- HfZrO₄ in C2/m, monoclinic: r2SCAN enthalpy of formation -3.73 eV/atom
- PbNiO3 in Pnma: HSE06 enthalpy of formation -1.01 eV/atom
- Ac₆O₅I₆ in Pmm2, orthorhombic: rev-vdW-DF2 enthalpy of formation -2.67 eV/atom
- KSc3S5 in Pnma: r2SCAN enthalpy of formation -2.14 eV/atom
- LaSbN₂ in Cc, monoclinic: r2SCAN enthalpy of formation -0.66 eV/atom
- Mg6TiO8 in C2/m: HSE06 enthalpy of formation -2.88 eV/atom
- Nb₅V₇O₃₀ in P2, monoclinic: r2SCAN+rVV10 enthalpy of formation -2.68 eV/atom
- Mg₉In₁₄GeS₃₂ in Cmm2, orthorhombic: r2SCAN enthalpy of formation -1.03 eV/atom
- Sn₂GeS₃ in Pnma, orthorhombic: r2SCAN+rVV10 enthalpy of formation -0.43 eV/atom
- Nb₅WTe₄ in Cmmm, orthorhombic: r2SCAN+rVV10 enthalpy of formation -0.33 eV/atom
- LuHf2B6 in R-3m: r2SCAN enthalpy of formation -0.98 eV/atom
- CsRbSn₂P₂ in Pmc2₁, orthorhombic: r2SCAN enthalpy of formation -0.42 eV/atom
- KNb₂N₃ in R-3m, rhombohedral: r2SCAN enthalpy of formation -0.94 eV/atom
- La₅Se₂S₅ in C2/m, monoclinic: r2SCAN enthalpy of formation -2.43 eV/atom
- Zr3Ta6PbSnC7 in P3m1: r2SCAN enthalpy of formation -0.67 eV/atom
- LiP₃ in Cmcm, orthorhombic: r2SCAN+rVV10 enthalpy of formation -0.27 eV/atom
- (NH₄)₂Cd(NH₃)₂(C₂O₄)Cl₂ in P-1, triclinic: r2SCAN+rVV10 enthalpy of formation -0.78 eV/atom
- KNaMg₂H₆ in R32, rhombohedral: r2SCAN enthalpy of formation -0.32 eV/atom
- V4Ga2C3 in P63/mmc: r2SCAN enthalpy of formation -0.54 eV/atom
- CsSr2LaMg8Al8N16 in I4/m: r2SCAN enthalpy of formation -1.21 eV/atom
- MgZnSiO₄ in Imma, orthorhombic: r2SCAN enthalpy of formation -2.62 eV/atom
- Tl₂CuVSe₄ in C2, monoclinic: r2SCAN+rVV10 enthalpy of formation -0.60 eV/atom
- HfZrAs in I4/mmm: r2SCAN enthalpy of formation -0.92 eV/atom
- 15R-ZnS in R3m: r2SCAN enthalpy of formation -0.98 eV/atom; vs experiment: ZnS (phase not stated): formation enthalpy -206 kJ/mol (298 K)
- In₂Se₅ in C2/m, monoclinic: r2SCAN+rVV10 enthalpy of formation -0.43 eV/atom
- Co5Au2Al6 in I4/mmm: r2SCAN enthalpy of formation -0.47 eV/atom
- Rb₂ThTi₂O₇ in I4/mmm, tetragonal: r2SCAN enthalpy of formation -3.17 eV/atom
- Zr₂(CN₂)N₂ in P-3m1, trigonal: HSE06 enthalpy of formation -1.17 eV/atom
- Rh₈CdZn₇Sb₈ in R-3m, rhombohedral: r2SCAN+rVV10 enthalpy of formation -0.39 eV/atom
- InNHCl in P-3m1, trigonal: HSE06+D3 enthalpy of formation -0.60 eV/atom
- Nb₆As₇ in P-6m2, hexagonal: r2SCAN enthalpy of formation -0.68 eV/atom
- Sr₃Cu₂Mo₄O₁₆ in P-4, tetragonal: r2SCAN+U enthalpy of formation -2.24 eV/atom